Computed values

Compound	System	Functional	Remark	Result
unsupported 6-cation-layer (001) slab cleaved from ferroelectric o-ZrO2 (Pca21)	1 by 2 cell, polar axis c, positive face gains 1 F⁻ and negative face has as many O swapped out for F per 53 Å² cell	r²SCAN+rVV10	not checked against measurements	separation of cation layers 1 and 2 (layer 1 at the face with positive polarization charge) 2.482 Å; separation of cation layers 2 and 3 (layer 1 at the face with positive polarization charge) 2.588 Å; separation of cation layers 3 and 4 (layer 1 at the face with positive polarization charge) 2.550 Å; separation of cation layers 4 and 5 (layer 1 at the face with positive polarization charge) 2.589 Å; separation of cation layers 5 and 6 (layer 1 at the face with positive polarization charge) 2.555 Å
a free-standing (111) film of 5 cation layers cut from monoclinic (P21/c) HfO2	with 4 × (O replaced by NH) on each face per 49 Å² cell	r²SCAN+rVV10	not checked against measurements	cation-plane spacing d(1–2), numbered from the outermost plane, mean of top and bottom 2.771 Å; cation-plane spacing d(2–3), numbered from the outermost plane, mean of top and bottom 2.811 Å
a free-standing (111) film of 5 cation layers cut from monoclinic (P21/c) Hf0.5Zr0.5O2	Hf and Zr in alternate planes, with 4 × (O replaced by NH) on each face per 49 Å² cell	r²SCAN+rVV10	not checked against measurements; sensitive to the arrangement of H	interlayer separation Δz between cation planes 1 and 2 (plane 1 on the higher-vacuum-level side) 2.787 Å; interlayer separation Δz between cation planes 2 and 3 (plane 1 on the higher-vacuum-level side) 2.825 Å; interlayer separation Δz between cation planes 3 and 4 (plane 1 on the higher-vacuum-level side) 2.825 Å; interlayer separation Δz between cation planes 4 and 5 (plane 1 on the higher-vacuum-level side) 2.787 Å
a free-standing (110) film of 6 cation layers cut from anatase (I41/amd) TiO2	bare	r²SCAN+rVV10	not checked against measurements	cation-plane spacing d(1–2), numbered from the outermost plane, mean of top and bottom 0.744 Å; cation-plane spacing d(2–3), numbered from the outermost plane, mean of top and bottom 1.752 Å; cation-plane spacing d(3–4), numbered from the outermost plane, mean of top and bottom 0.990 Å